Calculated properties

Ti(OiPr)4 adsorbed on hydroxylated bixbyite Y2O3(111), with 3.1 bridging OH per nm², undissociated, 0.52 molecules/nm²; RPBE-D3//r2SCAN+rVV10 (remark: not checked against measurements); energy of adsorption, negative when adsorption is favorable: -2.50 eV
β-trisilicon tetranitride, defect pair of a carbon-for-nitrogen substitution and a phosphorus-for-silicon substitution, charge +1, spin 1/2, on the N site with 3 Si at a mean 1.73 Å, about Cs symmetry, nucleus: N with 1 P at 1.66 Å and 2 Si at 1.78 Å, 2.77 Å from the atom with the most spin, mean of 2 alike; r2SCAN on HSE06 geometries; ¹⁴N NQCC: -3.10 MHz; spin density integrated over the atom's Voronoi cell: 0.020 electrons
am-InGaZnO4, In atom (neighbours O at 2.07, 2.08, 2.15, 2.17 and 2.18 Å; nearest metal In at 3.19 Å; 4.97 Å from the defect) at an O vacancy (charge +1; the missing O was bonded to 2 In, 1 Ga and 1 Zn; nearest metals In at 2.1 Å, In at 2.2 Å, Ga at 2.4 Å, Zn at 2.5 Å and In at 3.2 Å); r2SCAN (remark: a learned potential made the glass; this form is never the stable one in HSE06); s-orbital spin population in the atom's PAW sphere: 0.002 electrons; p-orbital spin population in the atom's PAW sphere: 0.000 electrons; d component of the site-projected spin magnetisation (PAW sphere): 0.001 electrons
one In atom on free-standing monolayer 1T-ZrS2 with one S vacancy in the upper face, where it lands from above, in a periodic sheet of 47 atoms; r2SCAN+rVV10 (remark: the spin state depends on the k-mesh); highest occupied level relative to vacuum on the atom side: -5.08 eV; absolute LUMO level on the vacuum scale, atom side: -4.99 eV
addition reaction MoO2I2 + HCHO → Mo(HCOO)(OH)I2 in the gas phase; PW6B95-D3(BJ)//ωB97X-D3(BJ) (remark: not checked against measurements); ΔHTS (298 K, singlet, step 2 of 2, vs. separated reactants): 193.9 kJ mol⁻¹
Nb + Sn system (two neutral atoms in free space), lowest-lying state found, unrestricted orbitals; scalar-relativistic LDA (remark: unlike r2SCAN's); number of spin-up minus spin-down electrons with the atoms 0.45 Å apart: 1; number of spin-up minus spin-down electrons with the atoms 1.3 Å apart: 1
amorphous phase of In-Ga-Zn-O with 1:3:2 cation stoichiometry, O atom (bonded to 2 In and 2 Ga; 3.36 Å from the defect) at interstitial H (charge -1; as H on metal; nearest metals Ga at 1.5 Å, Zn at 2.6 Å, Ga at 3.0 Å, Ga at 3.0 Å and Ga at 3.1 Å); r2SCAN (remark: such values missed their lab check; a learned potential made the glass; usually not the lowest form at this charge); ¹⁷O quadrupole coupling C_Q (eQV_zz/h): -0.56 MHz; asymmetry ηQ of the quadrupole coupling tensor: 0.47
zinc-blende gallium monoarsenide in F-43m, No. 216, molybdenum-for-gallium substitution, q = -1, defect density 1×10²⁰ cm⁻³, without phonon-carrier scattering; HSE06 (partly with r2SCAN force constants) + T-matrix and Boltzmann transport (remark: the same calculation in r2SCAN missed its lab check on dopants that give free carriers; the defect's scattering is probably a little low; the change in the bonds probably reaches beyond the atoms calculated; from a small supercell, whose images affect the defect strongly); average inverse relaxation time for phonon-defect scattering at 0.5 THz: 0.012 ns⁻¹; average inverse relaxation time for phonon-defect scattering at 1 THz: 0.19 ns⁻¹; average inverse relaxation time for phonon-defect scattering at 1.5 THz: 1.2 ns⁻¹; average inverse relaxation time for phonon-defect scattering at 2 THz: 14 ns⁻¹; average inverse relaxation time for phonon-defect scattering at 3 THz: 17 ns⁻¹; average inverse relaxation time for phonon-defect scattering at 4 THz: 3.5 ns⁻¹
bare monoclinic WO3(001), ordered monolayer of the alcohol C12H26O (R-OH → RO* + H*, R = dodecyl, H* on a surface anion), 1.84 molecules per nm², 1 per cell; BEEF-vdW on rev-vdW-DF2 geometries (remark: this kind of calculation missed its lab check; such changes were mostly too negative; protons moved, so the layer isn't quite the equation's product); work function shift relative to the uncoated surface, from the vacuum potential step in the absence of band bending: -1.08 eV
rutile (titanium(IV) oxide), fluorine-for-oxygen substitution, charge 0, spin 1/2, about Cs symmetry, nucleus: Ti with 6 O at 1.92 to 2.00 Å, 3.5 Å from the atom with the most spin; HSE06 (remark: not checked against measurements); nuclear quadrupole coupling constant CQ of ⁴⁷Ti: -13.5 MHz; asymmetry of the EFG tensor: 0.64
La-substituted Hf site in an a-HfO2 stack with TiN(001) electrodes on both sides and 5.2 more O per square nanometre, site in the amorphous HfO2 film with 7 O bonds, 5.8 Å from the electrode's outermost plane at interface 1, 8.6×10¹³ cm⁻²; HSE06 (remark: one site in one model); q at EF of the electrode: -1 e; electron transfer to the electrode from the defect (QTAIM/Bader), number of electrons: -0.32; shortest bond length of the La atom, to O: 2.25 Å; net atomic charge of La from Bader analysis: 2.17 e
(101) surface of α-cristobalite SiO2 with 4.9 Q³ silanols/nm², band of the bend of OH bonded to Si (mixed with the Si-O stretch of OH bonded to Si; the lower in wavenumber of 2 such; 3 modes per cell) at the reacting site before the step O-H* + Si(nPr)Cl3 → O-Si(nPr)Cl2* + HCl, in-plane cell area of 1.6 nm²; rev-vdW-DF2 (remark: such values missed their lab check in r2SCAN+rVV10); harmonic vibrational frequency (intensity-weighted average): 899 cm-1